Calculated properties

We ran DFT (LDA) on the (110) facet of B₂CoFe₃ (space group Fmm2, orthorhombic) (d_slab = 3.5 Å) and found that its specific surface energy is 3.4 J m⁻².
When the (101̄0) facet of epsilon-tantalum mononitride (space group P6̄2m, hexagonal) (d_slab = 12.1 Å) is calculated with DFT-PBE, the specific surface energy is 2.7 J m⁻².